r2SCAN+rVV10 run on wurtzite CoO(0001) with 5.7 bridging OH per nm² (a model of cobalt's native oxide), reaction [C4H9O3P]* + Ru(tmm)(CO)3 → [C4H9O3P]Ru(tmm)(CO)2* + CO (Ru(tmm)(CO)3 = tricarbonyl(trimethylenemethane)ruthenium) at a full inhibitor layer of butylphosphonic acid (bound by BuPO3H2 → PC4H10O3* + H*; 2.8 per nm²), less one molecule per cell,, 1.40 nm² cell (remark: not checked against measurements) finished: E(adsorbed products) − E(separated reactants) = 0.59 eV, overall energy change of reaction from isolated reactants to isolated products = 0.73 eV
ωB97M-V//r2SCAN+rVV10 with a CCSD(T) cluster correction run on H-passivated Si(110) with a single H bonded to every outermost Si atom, reaction Si3H8 → SiH(SiH3)2* + H* (opening one of the surface's Si-Si bonds), surface cell area 1.25 nm² (remark: not checked against measurements) finished: E(adsorbed products) − E(separated reactants) = 0.61 eV